DFT results

Q: What does r2SCAN+rVV10 give for SiMe3(NMe2) adsorbed on fluorinated rutile GeO2(110), with 5.6 terminal F and 5.6 bridging F per nm² (coverage 0.93 per nm², intact) (remark: the gap nearly closes, so it's sensitive to the cell and method)?
A: The total Bader charge summed over the adsorbate atoms, net of nuclear charge is 0.53 e, the adsorption-induced vacuum level shift is -2.24 eV and the adsorbate magnetic moment, Hirshfeld spin analysis, magnitude is 0.51 μB.